compound, case, functional, remark, stable charge q for EV ≤ EF ≤ EC of Si [e]
Si dangling bond (backed by three O) with added O near the interface of nitrided SiO2 on Si(001), "z = 5.9 Å into amorphous SiO2, with z = 0 at interface 1", HISS, one site in one model; shallow levels aren't counted; a lower structure may be missing; the passivant also bonds to other atoms, -1